DFT results

Ba2SnBi2 (100) surface (P4/mbm), 8.4 Å film; GGA-PBEsol; electron work function: 2.62 eV
TiAu2Sn (P4/mmm), neutral Ti-on-Au antisite, 32-atom cell; r²SCAN+D3(BJ)+SOC; density of states N(E) averaged over approximately EF ± 0.4 eV: 0.661 states/eV per atom
VNiSi (Pnma); HISS; density of states N(E) averaged over approximately EF ± 0.4 eV: 0.461 states/eV per atom
Ga3Al3P4As2 (Cm), Ge_Ga defect (site 3 of 3), 1 in 9; r²SCAN+D3(BJ)-ATM; substitution energy: 1.79 eV
Ti5Ta3C4 (Cm), B_C defect (next to 2 Ta and 4 Ti), 1 in 8; MS1 (remark: doubtful: it includes the strain energy of another functional's geometry); substitution energy: 0.90 eV
Ba2VS4 (P2_1/m), neutral v_S defect (site 1 of 3), 28-atom cell; HSE06; density of states N(E) averaged over approximately EF ± 0.4 eV: 0.022 states/eV per atom; spin polarization near EF: 99.88 %; M_tot per cell: 6 μ_B; maximum local spin moment: 1.693 μ_B
CsThS2F (P2_1/m); PET-MAD-S 1.6 (machine-learned potential); formation energy: -2.70 eV per atom
Pd2In3 (P-3m1), Ti_In defect (6-fold site), 1 in 18; MACE-MPA-0 (machine-learned potential); substitution energy: 0.41 eV
copper zinc silicon selenide (Pmn2_1), Ga_Si defect, 1 in 4; GGA-PBEsol; computed max. energy gap near EF: 0.502 eV; computed E_LUMO − E_HOMO: 0.000 eV [expt.: undoped Cu2ZnSiSe4 (orthorhombic, wurtzite-derived, Pmn21): band gap 2.2 eV]
BaMgZnGa2 (I-4m2); MS1; formation energy: -0.34 eV per atom
MgPd2Sb (Fm-3m), (110) surface, 11.4 Å film; WC (remark: doubtful: it includes the strain energy of another functional's geometry); γ_surf: 0.85 J m-2
Ni4Au2Cu2Ag (Cm); MACE-MPA-0 (machine-learned potential); transverse sound velocity vt of the polycrystalline aggregate: 2.033 km s⁻¹; elastic Debye temperature θD: 285.4 K
Zn4P6N12Se (I-43m), neutral N vacancy, 46-atom cell, from the pure elements; LDA (remark: doubtful: it includes the strain energy of another functional's geometry); formation energy: 4.38 eV
Cs2LiFeCl6, thin film exposing the (110) face, about 14 Å thick, with I for the outermost Cl; TASK; magnetization M: 0.47 μB per atom
YSi3 (I4/mmm), Mo_Y defect (12-fold site), 1 in 8; HSE06; substitution energy: 3.68 eV
hexagonal Fe3Ge; PBEsol+DMFT; highest long-lived on-site d-electron moment in the paramagnetic (PM) phase: 1.582 μ_B; max. instantaneous d moment: 2.242 μ_B
TaIrCoAl (R3m), Cd_Al defect, 1 in 8; MS1 (remark: doubtful: it includes the strain energy of another functional's geometry); substitution energy: 2.44 eV
MoCrPt14 (P4/mmm); r²SCAN; density of states N(E) averaged over approximately EF ± 0.4 eV: 1.050 states/eV per atom; spin polarization near EF: 14.45 %; maximum local spin moment: 3.128 μ_B
Pd2Ge3 (Pnma), (100) surface, 8.4 Å film; GGA-PBEsol (remark: doubtful); density of states N(E) averaged over approximately EF ± 0.2 eV: 0.597 states/eV per atom
BaBOF3 (P2_1/c), Si_B defect, 1 in 8; HSE06; computed max. energy gap near EF: 3.889 eV; computed E_LUMO − E_HOMO: 2.685 eV; M_tot per cell: 1 μ_B; maximum local spin moment: 0.114 μ_B
InAuZrTe3 (P21/m), (010) surface, 4.1 Å film; GGA-PBEsol; IP: 5.41 eV
Cu2Al2STe3 (C2); GGA-PBEsol; hole effective mass (harmonic mean over directions): 0.286 m₀; Voigt–Reuss–Hill shear modulus: 27.32 GPa; E_Hill: 71.78 GPa; ν_VRH: 0.314; longitudinal sound speed in the polycrystalline material: 4.457 km s⁻¹; transverse sound velocity vt of the polycrystalline aggregate: 2.321 km s⁻¹
K5AuI4 (I4/mmm); r²SCAN+D3(BJ)-ATM+SOC (remark: doubtful); hole effective mass (harmonic mean over directions): 7.785 m₀
Hf2ZrTi3N6 (Cm), Bi substituting for Ti (site 3 of 3), 11.1% Bi; r²SCAN; lattice parameter a: 13.79 Å; cell parameter along the b axis: 3.159 Å; cell length c: 6.332 Å; mean dopant–neighbour distance over the 6 closest atoms: 2.355 Å; relative change in mean atomic volume: 3.866 %